Calculations on cubic SnTaO<sub>3</sub> in Fd-3m, No. 227 with DFT-r2SCAN yield a bulk modulus of 152 GPa.

With r2SCAN+U+rVV10, we obtain for orthorhombic cobalt(II) aluminate in Pnma, No. 62 an average volume per atom of 9.9 Å3/atom.

Calculations on tetragonal KHf<sub>2</sub>N<sub>3</sub> in I4/mmm, No. 139 with the RPA on formation and cohesion (on r2SCAN's orbitals) yield an ACFDT-RPA formation energy of -1.45 eV per atom.

With DFT-r2SCAN, we obtain for tetragonal AgCuCdInS<sub>4</sub> in I-4, No. 82 a shear modulus of 16 GPa and a Young's modulus of 45 GPa.